Simulation summary

According to rVV10, Hf₂TiTe₆ (space group No. 164) (+2% biaxial strain in the (0001) plane, other dimensions held) has a frequency of the lowest Γ-point optical mode (negative values denote imaginary frequencies) of 16.97 1/cm. According to LDA, KAlSi (space group No. 194) has a frequency of the lowest Γ-point optical mode (negative values denote imaginary frequencies) of 71.10 1/cm. At the PET-OMAD-S (machine-learned potential) level, Mg₂Si (space group No. 225) shows a frequency of the lowest Γ-point optical mode (negative values denote imaginary frequencies) of 256.1 1/cm. According to PBEsol, LiHgBiF₆ (space group No. 143) (+1% uniaxial strain along [0001]) has a frequency of the lowest Γ-point optical mode (negative values denote imaginary frequencies) of 53.81 1/cm, a direction-averaged optical dielectric constant of 3.480, a static refractive index n(0) averaged over directions of 1.865 and an optical birefringence (extraordinary minus ordinary) of 0.044.